Computed values

DFT-HSE06 predicts that nitrogen-site hydrogen in ordered Ga0.125Al0.875N [Cm] (ordered alloy, Wyckoff position 4b coordinated by 3 Al and 1 Ga atoms at 1.90 Å on average) (remark: a charge may not be stable) has a lowest value of q among the stable charge states of -2 e.

DD-RSH-CAM predicts that the nickel interstitial in alpha-GeTe (remark: a lower state may be missing; a further charge may be stable; this method missed its lab check) has a lowest value of q among the stable charge states of 0.00 e.

DD-RSH-CAM gives yttrium-site manganese in YAl3N4 [Cm] (atomically ordered alloy) (remark: a further charge may be stable; this method missed its lab check) a lowest value of q among the stable charge states of -1 e.

r2SCAN with HSE06 band edges predicts that the silicon interstitial in GaP (remark: a lower state may be missing; the guest may have taken a host atom's site; a further charge may be stable) has a lowest value of q among the stable charge states of -2 e.